Simulation summary

## ScZnRhO4 (Imma), +0.75% biaxial strain in the (100) plane
PBEsol results
remark: doubtful
mean high-frequency relative permittivity: 6.197
directionally averaged long-wavelength refractive index: 2.489

## PbSe2 (Fd-3m)
rSCAN results
remark: doubtful: it includes the strain energy of another functional's geometry
formation enthalpy: -0.1 eV/atom

## NiCN<sub>2</sub> (R-3m)
GAM results
largest single-site spin moment (m<sub>max</sub>): 1.290 μB

## AuSn<sub>2</sub>In (P4/mmm)
PBEsol results
formation enthalpy: 0.0 eV/atom

## Hf<sub>3</sub>ZnAl<sub>2</sub> (P4/mmm)
HSE06 results
near-Fermi-level density of states (DOS, window half-width ≈ 0.2 eV): 0.671 states/eV per atom

## BaGa<sub>2</sub>O<sub>4</sub> (I4<sub>1</sub>/a)
HISS+SOC results
theoretical band gap: 4.1 eV

## Ti<sub>2</sub>Cd (Fmmm)
r²SCAN+SOC results
near-Fermi-level density of states (DOS, window half-width ≈ 0.4 eV): 0.680 states/eV per atom

## Hg3SSe2 (Imm2)
PBEsol results
remark: doubtful: two programs disagree under PBEsol; metallic, and in good metals electrons carry most of the heat; the lattice part leaves out scattering by electrons, so may be too high
isotropic average of the lattice thermal conductivity tensor at room temperature: 0.991 W/mK
average lattice thermal conductivity of the isotopically pure crystal at room temperature: 0.993 W/mK